Simulation summary

Q: What does optB88-vdW give for orthorhombic NiHf$_3$N [Cmcm, No. 63]?
A: The DOS near E$_F$ (about ±0.2 eV) is 0.447 states/eV per atom.

As measured, Mg3BN3 (tetragonal, high-pressure phase) has a density of 2.8 g/cm³ (calculated from lattice parameters).
Task: estimate the r²SCAN result for tetragonal magnesium boronitride [P4/mmm, No. 123] (-1.2% uniaxial strain along [110]).
Answer: unit-cell edge length a 3.068 Å, c 7.857 Å, ρ 2.824 g/cm3, average distance from each atom to its closest neighbor 1.746 Å, shortest N–neighbor distance in the first coordination shell 1.340 Å and distance from N to its farthest first-shell neighbor 2.189 Å

Q: What does LDA give for orthorhombic V$_2$WC$_3$ [Amm2, No. 38]?
A: The magnetic moment is 0.0 μB per atom.

Q: What does GGA-PBEsol give for rhombohedral MgSr$_5$ [R32, No. 155] (remark: doubtful)?
A: The ab-plane electron-phonon resistivity at 300 K is 144.8 μΩ cm, the c-axis ρ$_e$-ph at 300 K is 71.96 μΩ cm, the e-ph coupling constant is 0.353 and the electron mean free path at 300 K is 4.909 nm.

Task: estimate the HSE result for Cd5S2Se2Te [R3m].
Answer: DOS near E$_F$ (about ±0.2 eV) 0.089 states/eV per atom

In the lab, unstrained Ni3Pt (Cu3Au type (L1_2), ordered, Pm-3m) shows a saturation moment per atom of 0.38 μB (annealed, ordered; extrapolated to 0 K).
Task: estimate the WC result for Cu3Au-type Ni$_3$Pt (+1% biaxial strain in the (110) plane).
Answer: magnetic moment 0.6 μB per atom

Q: What does MS0 give for trigonal Sn$_2$CaTe$_3$ [P$\bar{3}$m1, No. 164]?
A: The heat of formation is -0.7 eV per atom.

Q: What does HSE give for tetragonal ZnFe$_3$ [P4/mmm, No. 123]?
A: The DOS near E$_F$ (about ±0.2 eV) is 0.396 states/eV per atom, the spin polarization near the Fermi level is -45.98 % and the maximum site-projected spin moment is 3.163 Bohr magnetons.

Q: What does MACE-MPA-0 (machine-learned potential) give for monoclinic Sc$_3$Se$_2$S$_2$ [C2/m, No. 12] (+2% biaxial strain in the (001) plane)?
A: The ΔE vs. the undeformed cell is 7.025 meV per atom and the ⟨σ$_∥$⟩ (tension positive) is 2.514 GPa.

Q: What does r²SCAN+D3(BJ) give for trigonal Se [P3121] (-3% biaxial strain in the (10-10) plane, other dimensions held)?
A: The average distance from each atom to its closest neighbor is 2.377 Å, the shortest Se–neighbor distance in the first coordination shell is 2.376 Å and the distance from Se to its farthest first-shell neighbor is 2.380 Å.

Q: What does HISS+SOC give for cubic ZnScAl$_2$ [F$\bar{4}$3m, No. 216] (remark: doubtful)?
A: The avg. Fermi velocity v$_F$ is 7.875 10⁵ m/s.

Q: What does r²SCAN give for Mn4Co3Ni [P4/mmm]?
A: The magnetic moment is 2.1 μB per atom.